Simulation summary

crystal & symmetry & case & method & result \\
\hline
zircon (ZrSiO4) & - & Ir_Si & DD-RSH-CAM & nearest-neighbour Ir–O distance, charge state -3 1.96 angstrom; distance of the Ir atom from the lattice site, charge -3 0.78 angstrom; nearest-neighbour Ir–O distance, charge state -4 1.96 angstrom; distance of the Ir atom from the lattice site, charge -4 0.84 angstrom; nearest-neighbour Ir–O distance, charge state -5 1.96 angstrom; distance of the Ir atom from the lattice site, charge -5 0.91 angstrom \\
YAG (yttrium aluminum garnet) & Ia-3d, cubic & Ir_Y & HSE06 & nearest-neighbour Ir–O distance, charge state +3 2.07 angstrom; distance of the Ir atom from the lattice site, charge +3 0.01 angstrom; nearest-neighbour Ir–O distance, charge state +2 2.13 angstrom; distance of the Ir atom from the lattice site, charge +2 0.01 angstrom; nearest-neighbour Ir–O distance, charge state +1 2.02 angstrom; distance of the Ir atom from the lattice site, charge +1 0.49 angstrom \\
cubic Sc2O3 & Ia-3 & Ir on Sc's site, on the 8a site with 6 O neighbours at a mean 2.12 Å & DD-RSH-CAM & nearest-neighbour Ir–O distance, charge state 0 2.09 angstrom; distance of the Ir atom from the lattice site, charge 0 0.01 angstrom; nearest-neighbour Ir–O distance, charge state -1 2.13 angstrom; distance of the Ir atom from the lattice site, charge -1 0.00 angstrom; nearest-neighbour Ir–O distance, charge state -3 1.98 angstrom; distance of the Ir atom from the lattice site, charge -3 1.18 angstrom \\
alpha-gallia & - & Ir_Ga & r2SCAN & nearest-neighbour Ir–O distance, charge state +3 1.90 angstrom; distance of the Ir atom from the lattice site, charge +3 0.15 angstrom; nearest-neighbour Ir–O distance, charge state +2 1.94 angstrom; distance of the Ir atom from the lattice site, charge +2 0.13 angstrom; nearest-neighbour Ir–O distance, charge state +1 2.00 angstrom; distance of the Ir atom from the lattice site, charge +1 0.12 angstrom \\